{"compound": "VNi₂Ge", "space_group": "I4/mmm, no. 139", "method": "GGA-PBEsol", "a [Å]": 3.701, "lattice parameter c [Å]": 6.870, "volumetric mass density [g/cm^3]": 8.502, "nearest-neighbor distance averaged over all atoms [Å]": 2.525}
{"compound": "Sn2SeTe", "system": "sheet, +1.2% biaxial strain in its plane", "method": "r²SCAN-L", "ionization potential [eV]": 4.3}
{"compound": "CrCu2ZnN", "space_group": "P4/mmm", "method": "PBEsol+SOC", "density of states N(E) averaged over approximately EF ± 0.2 eV [states/eV per atom]": 0.507, "maximum site-projected spin moment [μB]": 1.427, "highest atom-resolved orbital moment mL in absolute value [μB]": 0.010}
{"compound": "C₅H₄N₂Se₂", "space_group": "P2₁/m, no. 11", "system": "pressurized to 1.5 GPa", "method": "rVV10", "V/N [Å³/atom]": 11}